Pt4Nb3 [I4/mmm]; LAK; calculated band gap 0.0 eV
rock-salt cesium fluoride [Fm-3m]; GW (G₀W₀@PBE); calculated band gap 8.2 eV [experimental value: band gap 9.8 eV (single crystal, direct)]
AlGaBaSe4 [P4/nbm], (001) biaxial strain, ε∥ = +1.5%, ε⊥ = 0; HSE06; calculated band gap 2.9 eV
NaCs3S [Pm-3m], lattice fixed to that of Cs3NaSe; HSE06; calculated band gap 0.6 eV
PtZrSSe3 [P3m1]; HSE06+D3(BJ); calculated band gap 0.2 eV
HfTaNb2C4 [Cmmm]; WC; calculated band gap 0.0 eV
CdSrAsI [R-3m], biaxially strained by +2% in the (0001) plane; CAM-B3LYP (remark: doubtful: the k-mesh, or the interpolation on it, may be too coarse); calculated band gap 4.1 eV
Al3B3As4Sb2 [P3m1], -1.5% biaxial strain in the (0001) plane; WC; calculated band gap 0.0 eV
La6SbAs3Se2 [C2]; HSE06; calculated band gap 0.0 eV
ZnCd2Se2Te [P3m1]; r2SCAN-L; calculated band gap 0.9 eV
SiGe [P-6m2], -0.5% biaxial strain in the (0001) plane; HSE06; calculated band gap 0.9 eV [experimental value: Si0.5Ge0.5 (alloy, amorphous): optical gap 1.45 eV (film, hydrogenated a-Si,Ge:H, about 50 at.% Ge, glow discharge, Tauc plot)]
CdMgSeTe [R3m], at a pressure of 2 GPa; HSE06; calculated band gap 1.9 eV
W3Rh [Pm-3m], on the lattice of W3Ag; HSE06; calculated band gap 0.0 eV
Mg6NiPtPd4 [I4/mmm], +1.6% uniaxial strain along [001], other dimensions held; rMS-RPBEl; calculated band gap 0.0 eV
InGa2Al2As5 [Cm]; evGW@r2SCAN; calculated band gap 1.9 eV
Ni7CoTi4 [P2/m]; PBEsol+SOC; calculated band gap 0.0 eV
BaSrScNbO6 [Cm]; RS-DDH; calculated band gap 4.9 eV
PtRuSc2 [P4/mmm], biaxially strained by +2% in the (100) plane; HSE06; calculated band gap 0.0 eV
YClBr2 [C2/m], biaxially strained by +0.75% in the (001) plane; HSE06+D3; calculated band gap 5.3 eV
HfK2TeO6 [Fm-3m], uniaxial strain ∥ [001]: +2.4%, transverse dimensions constant; B3PW91; calculated band gap 4.2 eV
wolframite-type indium vanadate; HSE06; calculated band gap 3.1 eV
Pd5CuTi2 [I4/mmm], biaxially strained by -3.6% in the (001) plane; HSEsol; calculated band gap 0.0 eV
cubic strontium fluoride; WC; calculated band gap 6.9 eV
BiOsNb [F-43m], lattice fixed to that of NbOsSb; HSE12; calculated band gap 1.2 eV